Computed values

amorphous InGaZnO<sub>4</sub> quenched at 270 K/ps, O atom (bonded to 2 In and 1 Zn; 3.76 Å from the defect) at interstitial H (charge -1; as a hydroxyl; nearest metals Ga at 2.3 Å, Ga at 2.6 Å, In at 2.9 Å, Ga at 2.9 Å and Zn at 3.0 Å) by r²SCAN (remark: not checked against measurements; a learned potential made the glass; metals trap two of the electrons, and in HSE06 such forms are almost never as stable as charge +1; includes a lasting rearrangement of the glass; without the cell's charged background, about 0.2 eV higher per unit of positive charge; with the core hole its sign may differ) → O 1s XPS binding energy shift (initial-state approximation) referenced to the mean of all O sites in the defect-free film -0.74 eV, initial-state chemical shift of the O 1s XPS binding energy from the same atom's defect-free value -0.22 eV